Simulation summary

We ran r²SCAN+rVV10 on a single Cu adatom on clean tetragonal W₂N(001) (β-Mo₂N structure) (remark: this method missed its lab check on barriers; the program warned about an electronic state; the slab's magnetism may be an artefact; the surface is metastable, as it has a lower form) and found that its hopping diffusion barrier in the easiest direction is 1.090 eV and its hopping diffusion barrier in the second easiest direction is 1.119 eV. When the CH₃NC(CH₃)NCH + O → CH₃NC(CH₃)NC + OH reaction with all species adsorbed on Ru(0001) is calculated with RPBE//rev-vdW-DF2 (remark: not checked against measurements), the reaction energy (each species adsorbed separately) is 0.43 eV. We ran r²SCAN molecular dynamics on the recoil ejection of Ga(OH) from the surface of rearranged form of amorphous InGaZnO4 with OH (kick along the outward normal to the group Ga(OH) as a whole, which has 3 Ga-O bonds to the surface and whose Ga lies 2.48 Å below the highest atom, 1.16 nm² cell at 0 K) (remark: not checked against measurements; may be off, as the trajectory didn't conserve energy well; a learned potential made the glass) and found that its outward kinetic energy left to the GaO(OH) once it has escaped (estimated after a recoil of 16.61 eV) is 0.50 eV. We ran HSE06-D3(BJ)//r²SCAN+rVV10 on the etch step (*O)SiF3 + H2O(g) → *OH + SiF3(OH)(g) (H2O breaking the last Si-O back bond; once the site has reacted with 1 HF) on a-SiO₂ with 4.1 OH/nm² (initial first coordination shell of one Si: F at 1.56, 1.57, 1.57 Å and O at 1.59 Å, in-plane cell area 1.45 nm²) (remark: r2SCAN+rVV10 missed its lab check on barriers; a higher saddle may lie on the way; one patch of a glass that a learned potential made; one site of one small amorphous model; the surface is metastable, as it has a lower form) and found that its activation barrier (from the adsorbed state) is 1.23 eV, its transition-state energy (relative to the separated reactants) is 0.45 eV and its reverse barrier (from the adsorbed products) is 1.09 eV.